First-principles data

With PBEsol, we obtain for Pd$_{2}$Ni$_{5}$ [R-3m] (FM ordering) (remark: doubtful: the average over energy may be far from the value at the Fermi level itself, and can even change the other way) a density of states within about 0.4 eV of the Fermi energy of 1.503 states/eV per atom.
Calculations on ordered Zr$_{0.25}$Ti$_{1.75}$N [Amm2] (under uniaxial strain of -3% in the [001] direction, other dimensions fixed) with r2SCAN yield a density of states within about 0.4 eV of the Fermi energy of 0.461 states/eV per atom, a strain energy per atom of 15.85 meV/atom and a uniaxial stress (+ tensile, − compressive) of -13.85 GPa.
Calculations on Na$_{2}$V$_{3}$S$_{6}$Te [P-62m] with r2SCAN (remark: doubtful: the average over energy may be far from the value at the Fermi level itself, and can even change the other way) yield a density of states within about 0.4 eV of the Fermi energy of 0.417 states/eV per atom.
With r2SCAN, we obtain for WMo2N3 [P-6m2] (+2% biaxial strain in the (11-20) plane, other dimensions held) a density of states within about 0.4 eV of the Fermi energy of 0.484 states/eV per atom and an average in-plane stress (tensile positive) of 17.03 GPa.
With PBE, we obtain for ReB$_{2}$ [P6$_{3}$/mmc] (under 8 GPa) a density of states within about 0.4 eV of the Fermi energy of 0.350 states/eV per atom.
Calculations on In$_{3}$Cu$_{5}$O$_{4}$ [Cm] ((010) biaxial strain, ε$_{∥}$ = -3%, ε$_{⊥}$ = 0) with LDA (remark: doubtful: the average over energy may be far from the value at the Fermi level itself, and can even change the other way) yield a density of states within about 0.4 eV of the Fermi energy of 0.178 states/eV per atom.
With PBE, we obtain for HfTi$_{2}$VO$_{8}$ [Pmmm] (remark: doubtful: the average over energy may be far from the value at the Fermi level itself, and can even change the other way) a density of states within about 0.4 eV of the Fermi energy of 0.246 states/eV per atom.
Calculations on WSn3O8 [Pmmm] with PBEsol (remark: doubtful) yield a density of states within about 0.4 eV of the Fermi energy of 0.322 states/eV per atom.
With PBEsol+SOC, we obtain for Rb$_{4}$Au$_{7}$Sn$_{2}$ [R-3m] ((11-20) biaxial strain, ε = +2.25%) a density of states within about 0.4 eV of the Fermi energy of 0.267 states/eV per atom.
With r2SCAN, we obtain for Mn$_{2}$Fe$_{3}$Pd$_{7}$ [Fmmm] (in the unit cell of Mn$_{2}$Fe$_{3}$Ni$_{7}$) (remark: doubtful: it relaxed to a cell whose proportions differ from the given one's by over 8%) a density of states within about 0.4 eV of the Fermi energy of 0.546 states/eV per atom, a degree of spin polarisation around E$_{F}$ of -50.92 % and a largest on-site spin moment of 3.572 Bohr magnetons.
With PBE, we obtain for Nb$_{6}$C$_{5}$ [C2/m] (in the unit cell of Mo$_{6}$C$_{5}$) a density of states within about 0.4 eV of the Fermi energy of 0.325 states/eV per atom.
Calculations on PbMgCdSn2S5 [Amm2] with r2SCAN yield a density of states within about 0.4 eV of the Fermi energy of 0.047 states/eV per atom.
Calculations on Co$_{2}$NiSi$_{6}$ [C2/m] (atomic ordering with C2/m symmetry) with vdW-DF-cx yield a density of states within about 0.4 eV of the Fermi energy of 0.234 states/eV per atom.
With r²SCAN+rVV10, we obtain for TaPBr [P-3m1] a density of states within about 0.4 eV of the Fermi energy of 0.410 states/eV per atom.
Calculations on delta-MoN [P6$_{3}$mc] ((0001) biaxial strain, ε$_{∥}$ = +2%, ε$_{⊥}$ = 0) with BLYP (remark: doubtful: the average over energy may be far from the value at the Fermi level itself, and can even change the other way) yield a density of states within about 0.4 eV of the Fermi energy of 0.404 states/eV per atom.
Calculations on Rh$_{5}$B$_{4}$ [P6$_{3}$/mmc] (under 4 GPa) with LAK yield a density of states within about 0.4 eV of the Fermi energy of 0.301 states/eV per atom.